Calculated properties

crystal & symmetry & theory & D(E) averaged from about 0.2 eV below to about 0.2 eV above E$_{F}$ [states/eV per atom] & spin polarization near the Fermi level [%] & highest spin moment of any atom [μB] \\
\hline
RuNbO4 & Cmmm & PW91 & 0.676 & -18.09 & 0.204 \\